Simulation summary

Q: What does DFT (r2SCAN) give for a W vacancy in a stack of amorphous Al2O3 between W(110) electrodes with 6.2 more O per nm² (at interface 1, in the electrode monolayer next to the oxide, with 2 O–defect and 6 W–defect bonds, 8.8×10¹³ cm⁻²) (remark: one site in one model)?
A: The minimum W-W distance across the vacant site is 2.55 angstrom.